Simulation summary

With PBEsol, we obtain for trigonal Fe2CoNi3 (P-3m1, No. 164) a minimum optical phonon frequency ω_min at the Γ point (imaginary modes negative) of 76.20 cm⁻¹.

With r²SCANh, we obtain for the neutral point defect P(As) (site 2 of 2) in monoclinic In3PAsSb (Pm, No. 6) (24-atom supercell) (remark: doubtful) a computed HOMO-LUMO gap of 0.199 eV.